DFT (LDA) run on tetragonal BiIn4Sb3 in I4mm (remark: without LO-TO splitting) finished: ω_max(Γ) = 149 cm^-1
DFT-PBEsol run on hexagonal CoRhTa in P6_3/mmc, (0001)-plane biaxial strain: +1.5% (remark: without LO-TO splitting) finished: ω_max(Γ) = 275 cm^-1
DFT-PBEsol run on BaAgZnAs2 in I-4m2 (remark: without LO-TO splitting) finished: ω_max(Γ) = 171 cm^-1
DFT (r2SCAN) run on tetragonal MnO6SnSr2 in I4/m, (001)-plane biaxial strain: -2.4% (remark: without LO-TO splitting) finished: ω_max(Γ) = 816 cm^-1